Computed values

PBEsol run on MoIrCuAl3 (space group P2/m, #10) finished: average distance from the Mo site to its 10 nearest neighbors = 2.611 Å